* IrPTe [Pmn2<sub>1</sub>, No. 31]: SOGGA bulk modulus B 172 GPa
* rock-salt TiC [Fm-3m], Lu substituting for Ti, 1 in 16: MS-PBEl DOS within ~0.4 eV of E<sub>F</sub> 0.151 states/eV per atom